Si(111), with one H on each top Si atom, surface Si atom (bonded to 3 Si, and to Hf of the adsorbate; 0.2 Å above the adsorbate-free surface's top heavy atom) beside the adsorbed product of the step Si-H* + Hf(NEtMe)4 → Si-Hf(NEtMe)3* + HNEtMe, coverage 0.87 per nm²
functional: r2SCAN+rVV10
remark: the product may have lower forms
internuclear distance of the silicon-silicon bond: 2.37 Å
interatomic distance of the Si-Hf bond (substrate to adsorbate): 2.83 Å